Calculated properties

crystal & space group & system & method & WF [eV] \\
\hline
Au$_{2}$Ca$_{4}$Ge & R-3m, no. 166 & (10-11) slab, 8.6 Å thick & GGA-PBEsol & 2.69 \\